At the DD-RSH-CAM level, a potassium atom occupying an aluminum lattice site in tetragonal ordered Ga0.5Al0.5Sb [P-4m2] (an ordered alloy) shows a distance from the K atom to its nearest neighbour, Sb (charge 0) of 3.01 Å, a displacement of the K atom from the lattice site (charge 0) of 1.33 Å, a distance from the K atom to its nearest neighbour, Sb (charge -1) of 3.00 Å, a displacement of the K atom from the lattice site (charge -1) of 1.15 Å, a distance from the K atom to its nearest neighbour, Sb (charge -2) of 3.08 Å and a displacement of the K atom from the lattice site (charge -2) of 1.23 Å.